DFT results

At the HSE06-D3(BJ)//r2SCAN+rVV10 with a ωB97M-V cluster correction level, the etch step (*O)3SiF + HF(g) + NH3(g) → (*O)2SiF2 + *OH + NH3(g) (HF breaking the Si-O back bond, with NH3 as the proton's relay) on amorphous SiO2 with 1.4 free OH per nm² (at the Si that starts bonded to F at 1.58, O at 1.63, O at 1.63 and O at 1.65 Å, whose 1.65 Å bond breaks, 1.45 nm² cell) (remark: r2SCAN+rVV10 missed its lab check on barriers; a barrierless path may exist; a higher saddle may lie on the way; one patch of a glass that a learned potential made; one site of one small amorphous model; the saddle covers only a later part of the step; the surface is metastable, as it has a lower form) shows an Ea from the start of the path of 0.14 eV, a TS energy relative to isolated reactants of -1.27 eV and an overall activation energy (maximum energy rise from any state to any later state, desorption included) of 0.55 eV.